Simulation summary

compound, space group, method, result
CsRbGd2Te4, P-6m2, r2SCAN+rVV10, magnitude of the Gd spin magnetic moment with spin-orbit coupling 7.00 μB
TaRu3Ga2, P4/mmm, r²SCAN, unscreened free-electron (Drude) plasma energy 4.65 eV; unscreened plasma energy (minimum over polarisation directions) 4.10 eV; energy of the lowest plasmon mode 22.49 eV; solar-weighted absorptance of an optically thick sample 50 %; fraction of daylight transmitted by a 10-nm-thick film 20 %; hyperbolic bandwidth 0.00 eV
AuAgHf4, P4/mmm, r²SCAN, C11 217 GPa; C12 70.2 GPa; C13 108 GPa; C33 174 GPa; C44 84.2 GPa; C66 52.2 GPa
SrBiPtO6, P312, r²SCAN, TC 171 K; mean-field ordering temperature 240 K; TCW 240 K; width of the magnon spectrum 197 meV